Simulation summary

According to harmonic transition-state theory on optB88-vdW//rev-vdW-DF2, the reaction SiH3SiH* → SiH3* + SiH* on Co/Si-terminated CoSi(100) (remark: the same calculation in rev-vdW-DF2 missed its lab check on barriers) has a log10 of the forward rate coefficient in s⁻¹ at 200 °C of 9.0, a log10 of the forward rate coefficient in s⁻¹ at 300 °C of 9.7, a log10 of the forward rate coefficient in s⁻¹ at 400 °C of 10.2 and a log10 k_b (s⁻¹ per site, unit coverages) at 300 °C of 11.6.
At the harmonic transition-state theory on optB88-vdW//rev-vdW-DF2 level, the reaction MoCl5* → MoCl4* + Cl* on Mo(110) precovered with 10.7 H per nm² (1.12 nm² cell) (remark: the same calculation in rev-vdW-DF2 missed its lab check on clean surfaces' barriers; the layer rearranges into a higher form than its reference, and a lower one may exist; an adsorbed state may be short-lived; it may split as it lands; a ligand has nearly left the adsorbed molecule; the saddle has no imaginary mode on a rigid slab; may be too fast, as any rise to the separated fragments isn't counted) shows a log10 of the forward rate coefficient in s⁻¹ at 200 °C of 12.1, a log10 of the forward rate coefficient in s⁻¹ at 300 °C of 12.1 and a log10 of the forward rate coefficient in s⁻¹ at 400 °C of 12.2.
According to harmonic transition-state theory on RPBE//rev-vdW-DF2, the reaction AlH3(N(CH3)3)* → AlH2(N(CH3)3)* + H* on Ir(111) precovered with 11.6 Al per nm² (A = 1.03 nm²) (remark: the surface itself rearranges; an adsorbed state may be short-lived; the search may have missed a lower arrangement of the layer; no saddle, as the path falls straight to the products; may be too fast, as any rise to the separated fragments isn't counted) has a log10 of the forward rate coefficient in s⁻¹ at 200 °C of 13.0, a log10 of the forward rate coefficient in s⁻¹ at 300 °C of 13.1 and a log10 of the forward rate coefficient in s⁻¹ at 400 °C of 13.1.
At the harmonic transition-state theory on RPBE//rev-vdW-DF2 level, the reaction Rh(CH2CHCH2)(CO)2* + O* → Rh(CO)2* + CH2CHCH2O* on Rh(111) (remark: the saddle is only one stage's, and another may be higher; DFT didn't follow the whole path) shows a log10 of the forward reaction rate per site in s⁻¹ at unit coverages and 200 °C of -5.7, a log10 of the forward reaction rate per site in s⁻¹ at unit coverages and 300 °C of -2.4, a log10 of the forward reaction rate per site in s⁻¹ at unit coverages and 400 °C of -0.1 and a log10 k_b (s⁻¹ per site, unit coverages) at 300 °C of 6.7.
At the harmonic transition-state theory on rev-vdW-DF2 level, isomerization of cyclic CCCHCHCH(ads) to CCHCHCHC(ads) over Al/Ir-terminated IrAl (110) (remark: this method missed its lab check on barriers; the barrier may be too low, as DFT didn't follow the whole path) shows a log10 of the forward rate coefficient in s⁻¹ at 200 °C of 4.7, a log10 of the forward rate coefficient in s⁻¹ at 300 °C of 6.2, a log10 of the forward rate coefficient in s⁻¹ at 400 °C of 7.2 and a log10 k_r (s⁻¹) for the reverse reaction at 300 °C of 3.2.
At the harmonic transition-state theory on rev-vdW-DF2 level, CH2C(C)C(C)CH2O* → CH2C(C)C(C)CH2* + O* on Ru(0001) precovered with 11.8 O/nm² (A = 1.02 nm²) (remark: this method missed its lab check on clean surfaces' barriers) shows a log10 of the forward rate coefficient in s⁻¹ at 200 °C of 6.2, a log10 of the forward rate coefficient in s⁻¹ at 300 °C of 7.5, a log10 of the forward rate coefficient in s⁻¹ at 400 °C of 8.4 and a log10 k_b (s⁻¹ per site, unit coverages) at 300 °C of -1.7.
According to harmonic transition-state theory on rev-vdW-DF2, CH3CHOH* → CH2CHOH* + H* on W(110) (remark: this method missed its lab check on barriers) has a log10 of the forward rate coefficient in s⁻¹ at 200 °C of 10.2, a log10 of the forward rate coefficient in s⁻¹ at 300 °C of 10.6, a log10 of the forward rate coefficient in s⁻¹ at 400 °C of 10.9 and a log10 k_b (s⁻¹ per site, unit coverages) at 300 °C of 4.2.
At the harmonic transition-state theory on RPBE//rev-vdW-DF2 level, the reaction Mo(CH3C(CH2)(CH3)N)((CH3)3CN)(N(CH3)2)2* → Mo((CH3)3CN)(N(CH3)2)2* + CH3C(CH2)(CH3)N* on Si-terminated hexagonal MoSi2(10-11) (remark: the saddle has no imaginary mode on a rigid slab; the barrier may be too low, as DFT didn't follow the whole path) shows a log10 of the forward rate coefficient in s⁻¹ at 200 °C of 12.9, a log10 of the forward rate coefficient in s⁻¹ at 300 °C of 13.1, a log10 of the forward rate coefficient in s⁻¹ at 400 °C of 13.1 and a log10 k_b (s⁻¹ per site, unit coverages) at 300 °C of 1.5.
According to harmonic transition-state theory on rev-vdW-DF2, the reaction cyclo[CH(SiCl)CHCHCHCH]* → (Cp)* + SiCl* on Ni/Si-terminated NiSi(010) (axes b < a < c) (remark: this method missed its lab check on barriers) has a log10 of the forward rate coefficient in s⁻¹ at 200 °C of 7.0, a log10 of the forward rate coefficient in s⁻¹ at 300 °C of 8.1, a log10 of the forward rate coefficient in s⁻¹ at 400 °C of 9.0 and a log10 k_b (s⁻¹ per site, unit coverages) at 300 °C of 5.3.
According to harmonic transition-state theory on r2SCAN+rVV10//rev-vdW-DF2, the elementary step *Al(CH3CH(CH2)CH3)(Me-amd) → *Al(CH3CH(CH2)CH3) + *Me-amd on the Al/Rh termination of RhAl(110) (Me-amd: N,N'-dimethylacetamidinate) (remark: the same calculation in rev-vdW-DF2 missed its lab check on barriers; DFT didn't follow the whole path) has a log10 of the forward rate coefficient in s⁻¹ at 200 °C of 7.2, a log10 of the forward rate coefficient in s⁻¹ at 300 °C of 8.1, a log10 of the forward rate coefficient in s⁻¹ at 400 °C of 8.8 and a log10 k_b (s⁻¹ per site, unit coverages) at 300 °C of 9.9.
At the harmonic transition-state theory on rev-vdW-DF2 level, the reaction of Al(CH3CH(CH2)CH3)3Cl* with Ti(CH3)Cl2* to form Al(CH3CH(CH2)CH3)2Cl* and Ti(CH3CH(CH2)CH3)(CH3)Cl2* on aluminum-terminated Al3Ti(110) (remark: this method missed its lab check on barriers) shows a log10 of the forward reaction rate per site in s⁻¹ at unit coverages and 200 °C of 0.9, a log10 of the forward reaction rate per site in s⁻¹ at unit coverages and 300 °C of 2.8, a log10 of the forward reaction rate per site in s⁻¹ at unit coverages and 400 °C of 4.0 and a log10 k_b (s⁻¹ per site, unit coverages) at 300 °C of -1.4.
According to harmonic transition-state theory on rev-vdW-DF2, the bond scission of adsorbed SiCl3OH that gives SiCl3* and OH* on the Si-terminated (110) surface of Mo3Si (remark: this method missed its lab check on barriers; the barrier may be too low, as DFT didn't follow the whole path; DFT didn't follow the whole path) has a log10 of the forward rate coefficient in s⁻¹ at 200 °C of 9.1, a log10 of the forward rate coefficient in s⁻¹ at 300 °C of 9.5, a log10 of the forward rate coefficient in s⁻¹ at 400 °C of 9.9, a log10 k_b (s⁻¹ per site, unit coverages) at 300 °C of 3.4 and a log₁₀ of the surface reaction probability per collision from the gas phase at 300 °C of -2.8.
According to harmonic transition-state theory on r2SCAN+rVV10//rev-vdW-DF2, the dissociation of adsorbed CHCHCCHC into adsorbed CHCCCHC and adsorbed H on the Si-terminated (021) surface of C49-TiSi2 (indexed with a < c < b) (remark: the same calculation in rev-vdW-DF2 missed its lab check on barriers; the saddle has no imaginary mode on a rigid slab) has a log10 of the forward rate coefficient in s⁻¹ at 200 °C of -6.0, a log10 of the forward rate coefficient in s⁻¹ at 300 °C of -2.5 and a log10 of the forward rate coefficient in s⁻¹ at 400 °C of 0.0.
At the harmonic transition-state theory on optB88-vdW//rev-vdW-DF2 level, Al(CH3)2* + TaF5* -> Al(CH3)2F* + TaF4* on Al-terminated Al3Ta (110) (remark: the same calculation in rev-vdW-DF2 missed its lab check on barriers) shows a log10 of the forward reaction rate per site in s⁻¹ at unit coverages and 200 °C of 11.7, a log10 of the forward reaction rate per site in s⁻¹ at unit coverages and 300 °C of 11.8, a log10 of the forward reaction rate per site in s⁻¹ at unit coverages and 400 °C of 11.9 and a log10 k_b (s⁻¹ per site, unit coverages) at 300 °C of 5.4.
According to harmonic transition-state theory on rev-vdW-DF2, Mo(NH3)Cl5*-to-Mo(HCl)(NH2)Cl4* conversion on Mo/N-terminated beta-Mo2N(001) (remark: this method missed its lab check on barriers; only an estimate, as no saddle converged) has a log10 of the forward rate coefficient in s⁻¹ at 200 °C of -6.5, a log10 of the forward rate coefficient in s⁻¹ at 300 °C of -3.0 and a log10 of the forward rate coefficient in s⁻¹ at 400 °C of -0.5.
At the harmonic transition-state theory on r2SCAN+rVV10//rev-vdW-DF2 level, CH3N(C)CHCN(CH)CH3* + O* -> CH3N(C)CHCN(C)CH3* + OH* on Co (0001) (remark: the same calculation in rev-vdW-DF2 missed its lab check on barriers) shows a log10 of the forward reaction rate per site in s⁻¹ at unit coverages and 200 °C of 3.4, a log10 of the forward reaction rate per site in s⁻¹ at unit coverages and 300 °C of 5.1, a log10 of the forward reaction rate per site in s⁻¹ at unit coverages and 400 °C of 6.2 and a log10 k_b (s⁻¹ per site, unit coverages) at 300 °C of 4.2.